Computed values

LiCaAlN2 (space group P21/c), at 300 K
functional: DFT (r2SCAN)
3rd-order/2nd-order force ratio in percent for thermal displacements with classical statistics: 14
percentage share of four-phonon interactions in the scattering of heat-conducting phonons: 7
Wigner coherence term as a percentage of total κL: 5

La4Cu4O4SeS3 (space group P4mm)
functional: DFT (r2SCAN)
constant-volume specific heat (Cv, 298 K): 0.344 kJ/(kg K)

Ba7Ti2Nb4O21 (space group R-3m), at 600 K
functional: DFT (r2SCAN)
median mean free path of heat carriers: 11 nm
median speed of heat-carrying phonons: 2.7 km/s
thermal-conductivity-weighted median phonon lifetime: 3.8 ps

BaAg2TiSe3S (space group P1)
functional: r²SCAN+rVV10 and r²SCAN
remark: signs depend on the cell's orientation
piezoelectric modulus d31: 5.4 pC/N
piezoelectric modulus d32: 3.8 pC/N
piezoelectric modulus d33: -6.2 pC/N
piezoelectric modulus d34: -5.8 pC/N
piezoelectric modulus d35: 3.5 pC/N
piezoelectric modulus d36: 18.6 pC/N